Calculated properties

When CsKPaF₆ in P3̄1c, #163 is calculated with DFT (r2SCAN), the conduction-band effective mass is 0.80 m_e.

We ran r²SCAN+rVV10 on Sr6SbP2Cl3 in C2/m and found that its ⟨q_Bader⟩(Sr) is 1.46 e, its ⟨q_Bader⟩(Sb) is -1.96 e, its ⟨q_Bader⟩(P) is -2.04 e and its ⟨q_Bader⟩(Cl) is -0.91 e.

We ran DFT (r2SCAN) on Ba3CaRu2O9 in P-3m1 and found that its absolute value of eQV_zz/h at the ruthenium nucleus is 9.09 MHz and its max. NQR freq. (Ru) is 2.73 MHz.

When SrCo₂Zn₃ in P6/mmm, #191 is calculated with DFT (r2SCAN), the ρλ figure of merit along the worst transport axis is 59.7 ×10⁻¹⁶ Ω m².

When K2Li3I5 in C2/m is calculated with r²SCAN+rVV10, the electron DOS effective mass is 0.32 m_e, the effective density of states in the conduction band at 300 K is 4.5e+18 cm^-3, the ΔE to next CB is 0.91 eV, the valence-band hole effective mass is 1.5 m_e, the DOS effective mass m*_DOS (holes) is 1.8 m_e and the valence-band effective DOS at 300 K is 6e+19 cm^-3.

We ran DFT (r2SCAN) on Pu₃Au₄Al₂ in C2/m, #12 and found that its mean Bader basin volume V_Bader of Pu is 21.5 Å3, its mean Bader basin volume V_Bader of Au is 28.3 Å3 and its mean Bader basin volume V_Bader of Al is 10.4 Å3.

When CrIrO₄ in Cmmm, #65 is calculated with r²SCAN+U, the imaginary part of the dielectric constant due to interband transitions at 3 eV is 2.9 and the imaginary part of the dielectric constant due to interband transitions at 5 eV is 3.4.

We ran DFT (r2SCAN) on Cu₆FeGeS₈ in F4̄3m, #216 and found that its E_form is -0.42 eV per atom.

When Sc₃MgNi₈ in R3m, #160 is calculated with DFT (r2SCAN), the imaginary part of the dielectric constant due to interband transitions at 0.5 eV is 108, the imaginary part of the dielectric constant due to interband transitions at 0.75 eV is 65, the imaginary part of the dielectric constant due to interband transitions at 1 eV is 36, the imaginary part of the dielectric constant due to interband transitions at 1.25 eV is 38, the imaginary part of the dielectric constant due to interband transitions at 1.5 eV is 40 and the imaginary part of the dielectric constant due to interband transitions at 2 eV is 17.

When Fe₅NiPt₂ in Pbam, #55 is calculated with DFT (r2SCAN), the ⟨q_Bader⟩(Fe) is 0.49 e, the ⟨q_Bader⟩(Ni) is -0.04 e and the ⟨q_Bader⟩(Pt) is -1.20 e.

We ran r²SCAN+rVV10 on Ca₆NiBi₂ in P6̄2m, #189 and found that its absolute value of the spin moment μ_S at the Ni site (SOC included) is 0.33 Bohr magnetons.

When CuFe(PO₄)₂ in R3, #146 is calculated with r²SCAN+U, the calculated band gap is 0.33 eV.

When Zr₂NbIr in P4/mmm, #123 is calculated with DFT (r2SCAN), the width of the energy range where the principal components of Re ε differ in sign is 0.00 eV and the interband ε_2 averaged over 800–2500 nm is 49.

When Cs₂AgF₈ in C2/m, #12 is calculated with DFT (r2SCAN), the distance between the nearest silver and fluorine atoms is 1.91 angstrom, the F–F nearest-neighbor distance is 1.93 angstrom and the distance between the nearest cesium and fluorine atoms is 2.92 angstrom.

When NaSb₂ in C2/m, #12 is calculated with r²SCAN+rVV10, the conduction-band effective mass is 0.16 m_e.

When KAgTcCl₆ in P3̄1c, #163 is calculated with r²SCAN+rVV10, the energy above the convex hull is 50 meV atom⁻¹, the E_coh is 3.33 eV per atom and the mass density is 3.08 g/cm3.